DFT results

W diffusing along a symmetric Σ5 (210)[001] tilt boundary in BCC molybdenum | RPBE (remark: the same calculation in r2SCAN missed its lab check; may depend on the cell's width) | segregation energy relative to the most stable site in bulk Mo (negative = favourable) -0.01 eV